[PBEsol] Co3 Fe2 Pt3 (space group Fmmm): formation enthalpy = -0.11 eV atom⁻¹
[SevenNet-l3i5 (machine-learned potential)] Al1 Sc1 Se3 (space group P6_3/mmc): formation enthalpy = -1.11 eV atom⁻¹
[PBEsol] Cu2 Hf1 O4 Zn1 (space group P-3m1): formation enthalpy = -1.50 eV atom⁻¹
[LDA] Bi1 Se4 V1 (space group P-6m2) (remark: doubtful: it includes the strain energy of another functional's geometry): formation enthalpy = -0.23 eV atom⁻¹
[MACE-MPA-0 (machine-learned potential)] BiNbO4 (space group Cmmm): formation enthalpy = -2.12 eV atom⁻¹
[PBE+U] Mg1 Ni3 O8 Si2 (space group P-3m1): formation enthalpy = -2.37 eV atom⁻¹
[PBEsol] Au1 Pd1 (space group Fd-3m): formation enthalpy = -0.05 eV atom⁻¹
[PBE] Al4 Cd1 O8 Sn1 (space group F-43m): formation enthalpy = -2.33 eV atom⁻¹
[PBE] PrLa3Fe5Sb8 (space group Amm2): formation enthalpy = -0.49 eV atom⁻¹
[PBEsol] Al1 As1 In1 N1 (space group R3m): formation enthalpy = -0.26 eV atom⁻¹
[SevenNet-l3i5 (machine-learned potential)] LiGaSTe (space group P3m1): formation enthalpy = -0.61 eV atom⁻¹
[PBE] TaNbO5 (space group I4mm): formation enthalpy = -2.64 eV atom⁻¹
[MACE-MPA-0 (machine-learned potential)] S1 Se5 Sn3 (space group P3m1) (remark: doubtful: it includes the strain energy of another functional's geometry): formation enthalpy = -0.33 eV atom⁻¹
[LDA] Pb1 S1 Se1 Zn1 (space group Pmm2) (remark: doubtful: it includes the strain energy of another functional's geometry): formation enthalpy = -0.42 eV atom⁻¹
[optB88-vdW] NbVAsP (space group Imm2) (remark: doubtful: it includes the strain energy of another functional's geometry): formation enthalpy = -0.66 eV atom⁻¹
[PBEsol] Nb2 Se6 Zn1 (space group P4_2/mnm) (remark: doubtful: it includes the strain energy of another functional's geometry): formation enthalpy = -0.48 eV atom⁻¹
[PBEsol] O4 Si1 Ti1 (space group P2): formation enthalpy = -2.93 eV atom⁻¹
[PET-OMat-S (machine-learned potential)] NbW (space group R-3m): formation enthalpy = 0.36 eV atom⁻¹
[PBE+D3(BJ)] Pt1 Se4 Sn1 (space group P-3m1): formation enthalpy = -0.36 eV atom⁻¹
[SCAN] Ge1 Si1 (space group R3m) (remark: doubtful: it includes the strain energy of another functional's geometry): formation enthalpy = 0.02 eV atom⁻¹
[PBE] C2 Cr2 Dy1 (space group C2/c): formation enthalpy = -0.10 eV atom⁻¹
[PBEsol] NaMnF3 (space group Pm-3m) (remark: not the ground state): formation enthalpy = -2.30 eV atom⁻¹
[SevenNet-0 (machine-learned potential)] Nb1 O6 Zr2 (space group I4/mmm): formation enthalpy = -2.96 eV atom⁻¹
[PW91] Hf1 N2 Ti1 (space group P-6m2): formation enthalpy = -1.68 eV atom⁻¹
[LDA] Ge2 Ni5 Si3 (space group C2/m) (remark: doubtful: it includes the strain energy of another functional's geometry): formation enthalpy = -0.32 eV atom⁻¹
[MACE-MPA-0 (machine-learned potential)] AuInTe2 (space group P3m1): formation enthalpy = -0.24 eV atom⁻¹
[r²SCAN+rVV10] Ge1 Ru4 Si1 (space group P-6m2) (remark: doubtful: it includes the strain energy of another functional's geometry): formation enthalpy = -0.03 eV atom⁻¹
[MACE-MPA-0 (machine-learned potential)] Ba1 O6 Sn1 Ti2 (space group P4/mmm): formation enthalpy = -2.78 eV atom⁻¹
[PET-OMAD-S (machine-learned potential)] Ge1 Si1 Ti1 W1 (space group Pmm2): formation enthalpy = -0.27 eV atom⁻¹
[PBE+D3(BJ)] Ge1 Hg1 Mg2 O4 (space group R3m): formation enthalpy = -1.67 eV atom⁻¹
[MACE-MPA-0 (machine-learned potential)] Au2 O2 Se1 (space group I4/mmm): formation enthalpy = 0.34 eV atom⁻¹
[LDA] Mg7 Pb1 Se6 Te2 (space group Amm2): formation enthalpy = -1.00 eV atom⁻¹